Simulation summary

* Hf2Ti3C4 [C2/m]: r2SCAN, for the best-conducting or the mean polarisation (remark: above a zero of ε1 at 1.24 eV that is too damped to count) lowest plasmon energy for the most conductive or the average polarisation 21.37 eV
* Sn4Fe [#123]: r2SCAN, for the best-conducting or the mean polarisation (remark: above a zero of ε1 at 0.76 eV that is too damped to count) lowest plasmon energy for the most conductive or the average polarisation 13.97 eV
* Hf3C2O [#12], wavelength: 633, thickness: 10: r2SCAN, for the best-conducting or the mean polarisation (remark: above a zero of ε1 at 2.42 eV that is too damped to count) lowest plasmon energy for the most conductive or the average polarisation 20.21 eV
* W2Mo3Si3 [Ibam]: r2SCAN, for the best-conducting or the mean polarisation (remark: above a zero of ε1 at 0.52 eV that is too damped to count) lowest plasmon energy for the most conductive or the average polarisation 23.05 eV
* La2YCo [Pnma]: r2SCAN, for the best-conducting or the mean polarisation lowest plasmon energy for the most conductive or the average polarisation 10.94 eV
* ZnNiLa2 [#11]: r2SCAN+rVV10, for the best-conducting or the mean polarisation lowest plasmon energy for the most conductive or the average polarisation 11.83 eV
* TiGeSi [#63]: r2SCAN, for the best-conducting or the mean polarisation (remark: above a zero of ε1 at 0.67 eV that is too damped to count) lowest plasmon energy for the most conductive or the average polarisation 18.75 eV
* GaIn2Na [#123]: r2SCAN+rVV10, for the best-conducting or the mean polarisation lowest plasmon energy for the most conductive or the average polarisation 11.54 eV
* Co3Tb2Ge5 [#72]: r2SCAN, for the best-conducting or the mean polarisation (remark: above a zero of ε1 at 1.31 eV that is too damped to count) lowest plasmon energy for the most conductive or the average polarisation 17.29 eV
* Pr4TlTe3 [#139]: r2SCAN+rVV10, for the best-conducting or the mean polarisation (remark: above a zero of ε1 at 0.72 eV that is too damped to count) lowest plasmon energy for the most conductive or the average polarisation 13.75 eV
* Ca2MgPd2 [Immm], wavelength: 633, thickness: 10: PBEsol, for the best-conducting or the mean polarisation (remark: above a zero of ε1 at 2.27 eV that is too damped to count) lowest plasmon energy for the most conductive or the average polarisation 8.35 eV
* tetragonal pentamolybdenum trisilicide [#140]: r2SCAN+rVV10, for the best-conducting or the mean polarisation (remark: above a zero of ε1 at 0.51 eV that is too damped to count) lowest plasmon energy for the most conductive or the average polarisation 22.35 eV
* beta-elemental tin: r2SCAN, for the best-conducting or the mean polarisation lowest plasmon energy for the most conductive or the average polarisation 13.69 eV
* Pt2SrB [#180]: r2SCAN, for the best-conducting or the mean polarisation (remark: above a zero of ε1 at 2.11 eV that is too damped to count) lowest plasmon energy for the most conductive or the average polarisation 7.93 eV
* Ni9Mn2Li [#123]: r2SCAN, for the best-conducting or the mean polarisation lowest plasmon energy for the most conductive or the average polarisation 10.23 eV
* dihafnium silicide [#140]: r2SCAN, for the best-conducting or the mean polarisation (remark: above a zero of ε1 at 2.16 eV that is too damped to count) lowest plasmon energy for the most conductive or the average polarisation 18.70 eV
* CuScGe [#189]: r2SCAN, for the best-conducting or the mean polarisation (remark: above a zero of ε1 at 0.49 eV that is too damped to count) lowest plasmon energy for the most conductive or the average polarisation 15.97 eV
* Ni8Nb [#139]: r2SCAN+rVV10, for the best-conducting or the mean polarisation (remark: above a zero of ε1 at 1.08 eV that is too damped to count) lowest plasmon energy for the most conductive or the average polarisation 12.68 eV
* NiAs-type titanium monoantimonide [#194]: r2SCAN, for the best-conducting or the mean polarisation (remark: above a zero of ε1 at 0.95 eV that is too damped to count) lowest plasmon energy for the most conductive or the average polarisation 18.11 eV
* filled beta-Mn-type Pd2Mo3N: r2SCAN, for the best-conducting or the mean polarisation lowest plasmon energy for the most conductive or the average polarisation 11.60 eV
* ScOsGe [P-62m]: r2SCAN, for the best-conducting or the mean polarisation (remark: above a zero of ε1 at 0.79 eV that is too damped to count) lowest plasmon energy for the most conductive or the average polarisation 19.69 eV
* La6Ir2O [P21/c]: r2SCAN, for the best-conducting or the mean polarisation (remark: above a zero of ε1 at 2.25 eV that is too damped to count) lowest plasmon energy for the most conductive or the average polarisation 11.50 eV
* Mg5Ta3N8 [R-3m]: r2SCAN, for the best-conducting or the mean polarisation lowest plasmon energy for the most conductive or the average polarisation 1.27 eV
* hexavanadium tridecaoxide [#69]: r2SCAN, for the best-conducting or the mean polarisation (remark: above a zero of ε1 at 0.83 eV that is too damped to count) lowest plasmon energy for the most conductive or the average polarisation 10.18 eV
* CaUPt2Ge2 [Pmn21], wavelength: 633, thickness: 10: r2SCAN, for the best-conducting or the mean polarisation (remark: above a zero of ε1 at 0.74 eV that is too damped to count) lowest plasmon energy for the most conductive or the average polarisation 15.93 eV
* PtMn3 [#194]: r2SCAN, for the best-conducting or the mean polarisation (remark: above a zero of ε1 at 1.11 eV that is too damped to count) lowest plasmon energy for the most conductive or the average polarisation 11.17 eV
* Sr3Pt2Sn2 [Pbcm]: r2SCAN, for the best-conducting or the mean polarisation (remark: above a zero of ε1 at 3.07 eV that is too damped to count) lowest plasmon energy for the most conductive or the average polarisation 11.49 eV
* Pr2SbO2 [I4/mmm]: r2SCAN, for the best-conducting or the mean polarisation lowest plasmon energy for the most conductive or the average polarisation 2.09 eV
* Heusler TiCo2Si: r2SCAN, for the best-conducting or the mean polarisation (remark: above a zero of ε1 at 0.62 eV that is too damped to count) lowest plasmon energy for the most conductive or the average polarisation 20.31 eV
* HoMn2Ge2 [I4/mmm]: r2SCAN, for the best-conducting or the mean polarisation (remark: above a zero of ε1 at 0.66 eV that is too damped to count) lowest plasmon energy for the most conductive or the average polarisation 16.49 eV
* Fe7Ga [I4/mmm]: r2SCAN, for the best-conducting or the mean polarisation (remark: above a zero of ε1 at 2.53 eV that is too damped to count) lowest plasmon energy for the most conductive or the average polarisation 16.32 eV
* Rh5ZrY4 [#123]: r2SCAN, for the best-conducting or the mean polarisation (remark: above a zero of ε1 at 2.23 eV that is too damped to count) lowest plasmon energy for the most conductive or the average polarisation 11.26 eV